Calculated properties

With r2SCAN meta-GGA, we obtain for K₆RhF₁₂ in P1̄, #2 a mean net atomic charge of K from Bader analysis of 0.90 e, a mean net atomic charge of Rh from Bader analysis of 2.01 e and a mean net atomic charge of F from Bader analysis of -0.62 e.
With r2SCAN+U, we obtain for Na₂TlUCl₆ in R3, #146 a ΔHf of -1.96 eV atom⁻¹.